{"formula": "the third intermediate in the aqueous cleavage of the B-N bond of B(NH2)(OH)-NHB(NH2)2 (a cluster model of boron nitride) by water (helped by H3PO4)", "case": "3 further explicit waters, etchant at 1 mol/L, associative path; at this point: adduct", "xc": "ωB97M-V/SMD//B3LYP-D4", "B(central)–N(leaving) Wiberg index": 0.61, "IAO net charge q(B) of the central atom [e]": 0.84, "charge of the departing N atom in the intrinsic atomic orbital basis [e]": -0.72}